Calculated properties

r²SCAN predicts that Ca3InN (space group Pm-3m) has an unscreened free-electron (Drude) plasma energy of 3.80 eV, a ħω of the lowest plasmon of 6.97 eV, a solar absorptance of an opaque sample of 60 %, a T_vis of a 10 nm film of 64 % and an average interband dielectric loss factor ε″ over the 800–2500 nm band of 7.7. r²SCAN gives orthorhombic Pd₅AgAu₂ (space group Pbam, orthorhombic) an unscreened free-electron (Drude) plasma energy of 4.83 eV, a lowest unscreened intraband plasma energy over electric-field directions of 4.65 eV, a plasmonic quality factor −ε_1/ε_2 at 633 nm of 0.56, a solar absorptance of an opaque sample of 33 %, a T_vis of a 10 nm film of 27 % and a width of the photon-energy range with hyperbolic dispersion of 0.00 eV. r²SCAN gives cubic CaAg₃O₄ (space group Pm3̄n, cubic) an unscreened free-electron (Drude) plasma energy of 2.99 eV, a ħω of the lowest plasmon of 1.75 eV, an extent of the optically clear region above the plasmon energy of 0.23 eV, a solar absorptance of an opaque sample of 55 %, a T_vis of a 10 nm film of 66 % and an average interband dielectric loss factor ε″ over the 800–2500 nm band of 12. r²SCAN+rVV10 gives trigonal Ca₂YSe₃ (space group P3̄m1, trigonal) an unscreened free-electron (Drude) plasma energy of 3.29 eV, a lowest unscreened intraband plasma energy over electric-field directions of 1.59 eV, a ħω of the lowest plasmon of 1.73 eV, an interband transition threshold of 0.92 eV, an extent of the optically clear region above the plasmon energy of 1.58 eV and a solar absorptance of an opaque sample of 63 %. r²SCAN gives rhombohedral CaRhIr₂Al₄ (space group R3̄m, rhombohedral) an unscreened free-electron (Drude) plasma energy of 3.51 eV, a lowest unscreened intraband plasma energy over electric-field directions of 1.32 eV, a ħω of the lowest plasmon of 17.70 eV, a solar absorptance of an opaque sample of 46 %, a T_vis of a 10 nm film of 24 % and a width of the photon-energy range with hyperbolic dispersion of 0.09 eV. r²SCAN predicts that Ca7Ag2Au2 (space group Imm2) has an unscreened free-electron (Drude) plasma energy of 3.27 eV, a lowest unscreened intraband plasma energy over electric-field directions of 3.06 eV, a ħω of the lowest plasmon of 4.01 eV, an extent of the optically clear region above the plasmon energy of 0.00 eV, a plasmonic quality factor −ε_1/ε_2 at 633 nm of 1.4 and a solar absorptance of an opaque sample of 29 %. r²SCAN gives cubic Ca₃Ru₄Sn₄ (space group I4̄3m, cubic) an unscreened free-electron (Drude) plasma energy of 2.20 eV, a ħω of the lowest plasmon of 12.02 eV, a plasmonic quality factor −ε_1/ε_2 at 633 nm of 0.07, a solar absorptance of an opaque sample of 49 %, a T_vis of a 10 nm film of 37 % and an average interband dielectric loss factor ε″ over the 800–2500 nm band of 30. r²SCAN+rVV10 predicts that tetragonal BaSrIr₂Si₂ (space group P4mm, tetragonal) has an unscreened free-electron (Drude) plasma energy of 2.86 eV, a lowest unscreened intraband plasma energy over electric-field directions of 2.62 eV, a ħω of the lowest plasmon of 8.03 eV, a solar absorptance of an opaque sample of 56 %, a T_vis of a 10 nm film of 42 % and a width of the photon-energy range with hyperbolic dispersion of 0.00 eV.